When an O atom (bonded to 2 In and 2 Zn; 3.11 Å from the defect) at an O vacancy holding one H (charge -1; as H on metal; the missing O was bonded to 2 In and 2 Zn; nearest metals Zn at 1.9 Å, In at 2.1 Å, Zn at 2.7 Å, In at 3.0 Å and Ga at 3.2 Å) in amorphous indium gallium zinc oxide with an atomic ratio of In:Ga:Zn = 1:1:2 is calculated with r²SCAN (remark: such values missed their lab check; a learned potential made the glass; metals trap two of the electrons, and in HSE06 such forms are almost never as stable as charge +1), the ¹⁷O quadrupolar coupling constant C_Q is 1.54 MHz and the quadrupole asymmetry parameter η is 0.23.